First-principles data

crystal	space group	case	functional	remark	result
unsupported (100) nanosheet comprising 6 cationic layers of m-Hf0.5Zr0.5O2 (P21/c)	-	Hf and Zr in alternate planes, 1×2 cell, bare	r2SCAN+rVV10	the same calculation in HSE06 missed its lab check; the k-mesh can miss a band edge	bulk-referenced ionization potential (average of the two surfaces) 7.83 eV
diamond-cubic Ge	Fd-3m	Ga on Ge's site, charge -1, no free-carrier scattering, 1e20 defects/cm³	HSE06 (partly with r2SCAN force constants) + T-matrix and Boltzmann transport	the same calculation in r2SCAN missed its lab check on dopants that give free carriers	k_L (T = 300 K, boundary scattering length 20 nm) 8.50 W m⁻¹ K⁻¹; k_L (T = 300 K, boundary scattering length 100 nm) 19.2 W m⁻¹ K⁻¹; k_L (T = 300 K, boundary scattering length 1000 nm) 36.4 W m⁻¹ K⁻¹
monoclinic (P21/c) ZrO2 with In on 6.25% of the cation sites and compensating vacancies on 1.56% of the O sites	-	clamped to the polar phase's (001) plane at +2% biaxial strain, in its own lowest orientation, one quasi-random Zr30In2O63 cell	r2SCAN+rVV10	-	mean Born charge of indium 3.56 e; mean Born charge of zirconium 5.27 e; mean Born charge of oxygen -2.62 e
Rh	Fm-3m	B migration by the interstitial mechanism, path: the lowest for long-range travel	DFT (PBEsol)	this method missed its lab check	migration barrier at a hydrostatic volumetric strain of -1.5% 2.392 eV; migration barrier at a hydrostatic volumetric strain of +1.5% 2.224 eV; migration energy at -2% biaxial strain in the (111) plane for the most favorable orientation 2.226 eV; lowest migration barrier over all orientations with uniaxial stress along [100] giving -1% strain 2.322 eV; lowest migration barrier over all orientations with uniaxial stress along [100] giving +1% strain 2.278 eV
NiSi	Pnma, no. 62	free-standing (001) slab, 0.84 nm thick,, 12 atomic layers, both faces Si-terminated and cut 0.59 Å above the next Ni layer, with 5.9 Cl atoms/nm² adsorbed in an ordered layer on the top face, 300 K, current along [100]	r2SCAN meta-GGA	not checked against measurements	ballistic Landauer conductance per unit width at μ − E_F = -0.2 eV 4.51 G₀/nm; ballistic Landauer conductance per unit width at μ − E_F = -0.1 eV 4.81 G₀/nm; ballistic Landauer conductance per unit width at μ − E_F = +0.1 eV 3.87 G₀/nm; ballistic Landauer conductance per unit width at μ − E_F = +0.2 eV 4.08 G₀/nm
amorphous TiO2 with 4.1 OH per nm²	-	bis(ethylcyclopentadienyl)ruthenium adsorbed on a full inhibitor layer of (dimethylamino)trimethylsilane (bound by SiMe3(NMe2) + H* → SiC3H9* + C2H7N; 3.4 per nm²), less one molecule per cell,, 1.46 nm² cell	r2SCAN+rVV10	not checked against measurements; one patch of a glass that a learned potential made	non-dissociative adsorption energy (negative if bound) -0.96 eV
SiI2CH3* → CH3* + SiI2* on Si-terminated Mo3Si(110)	-	-	rev-vdW-DF2	this method missed its lab check	activation energy (E_a) relative to the adsorbed reactant state 1.48 eV
initially bare Al(110), after adsorbing 6.7 Br per nm²	-	removal of one surface atom as AlBr(g), 0.90 nm² cell	RPBE//r2SCAN+rVV10	not checked against measurements; an upper bound	removal energy of the most easily removed site found, with surface species providing any ligands 1.50 eV
chd adsorbed on Si/Ti-terminated C54-TiSi2(131) (axes a < b < c)	-	chd: 1,3-cyclohexadiene	RPBE//rev-vdW-DF2	the same calculation in rev-vdW-DF2 missed its lab check	adsorption energy, with more negative values meaning stronger binding -0.43 eV; formation energy (reference species: CH4(g), H2(g)) 6.83 eV
Σ3 (112) symmetric tilt boundary with [1-10] tilt axis in face-centered cubic silver	-	-	r2SCAN meta-GGA	not checked against measurements	bulk work of separation W_sep for the same planes as the GB 2.08 J/m²
monoclinic HfO2	-	pair made of the H interstitial and Al replacing Hf, net spin 1 μB at charge -1 and 0 μB at charge -2, in a metastable form at charge -2	HISS	one charge is never the lowest (negative U); a lower electronic state was found; depends on the cell's size; the host also self-traps holes; such values missed their lab check	vertical optical emission energy, defect to valence band, charge -2 before capture 5.61 eV
clean Ru(0001)	-	reaction [C3H9OSi]* + Hf(NMe2)4 → NMe2* + [C3H9OSi]Hf(NMe2)3* (Hf(NMe2)4 = tetrakis(dimethylamido)hafnium) at a full inhibitor layer of methoxytrimethylsilane (bound by SiMe3(OMe) → SiC4H11O* + ½ H2; 2.5 per nm²), less one molecule per cell,, 1.57 nm² cell, gas at 10 Pa	transition-state theory on rev-vdW-DF2//r2SCAN+rVV10	not checked against measurements; from a constrained structure, not a true saddle; with estimated vibrations	base-10 logarithm of the unimolecular rate constant from the adsorbed state in s⁻¹ at 250 °C 0.4
clean Cu(111) vs. SiOCH modelled as methylated a-SiO2 with 2.8 Si-CH3/nm² and 1.4 OH/nm²	-	initial uptake of bis(diethylamino)silane after the inhibitor (dimethylamino)trimethylsilane (100 Pa; a full layer wherever it stays), precursor at 10 Pa	transition-state theory on optB88-vdW//r2SCAN+rVV10 (no better than guessing on published processes)	r2SCAN+rVV10 missed its lab check on sticking probabilities; first steps on ideal surfaces, not a film's selectivity; one patch of a glass that a learned potential made; the slab may have a lower form; this approach missed its lab check on selectivity; uptake on Cu(111) may be too high; uptake on SiOCH is rough	decadic logarithm of the uptake rate ratio r(Cu(111))/r(SiOCH) at 150 °C 8.2; decadic logarithm of the uptake rate ratio r(Cu(111))/r(SiOCH) at 250 °C 8.0; decadic logarithm of the uptake rate ratio r(Cu(111))/r(SiOCH) at 350 °C 7.9
otherwise H-terminated 4H-SiC(0001) with bilayer steps	-	reaction F* + H* → HF(g) (recombinative desorption) at two neighbouring atoms of a step's edge (C-F and C-H), 2.62 nm² cell	transition-state theory on HSE06-D3(BJ)//r2SCAN+rVV10	r2SCAN+rVV10 missed its lab check on barriers; a higher saddle may lie on the way; a spin crossing wasn't calculated; other bonds change too; the surface rearranged as it relaxed	log10(k/s⁻¹) at 1100 °C 1.8; log10(k/s⁻¹) at 1350 °C 3.8; log10(k/s⁻¹) at 1600 °C 5.3
AlMe2Cl adsorbed on amorphous SiO2 with 4.1 Si-CH3 per nm²	-	coverage 0.69 per nm², intact	RPA+rSE@PBEsol//r2SCAN+rVV10	not checked against measurements; one small patch, and a learned potential made the glass; counts from the monomer, though the vapour can be largely dimers	E_ad (negative values indicate attraction to the surface) -0.94 eV
a-InGaZnO (In:Ga:Zn = 4:2:3)	-	32 In atoms, defect-free, quenched sample 3	HSE06 on r2SCAN geometries	such values missed their lab check, which had only other elements; a learned potential made the glass	overall mean magnitude of the ¹¹⁵In NMR quadrupolar coupling C_Q 210 MHz; average absolute ¹¹⁵In NQCC (C_Q) across the 3 sites bonded to 4 O atoms 287 MHz; average absolute ¹¹⁵In NQCC (C_Q) across the 14 sites bonded to 5 O atoms 222 MHz; average absolute ¹¹⁵In NQCC (C_Q) across the 14 sites bonded to 6 O atoms 187 MHz